Computed values

HSE06 hybrid DFT gives trigonal Fe4Al2O9 (space group P-3c1, no. 165) a calculated least direct gap of 3.43 eV.
HSE06+D3 gives ScNbF7 (space group P21) (remark: the magnetic order is undecided) a magnetic moment of 0.11 μB per atom.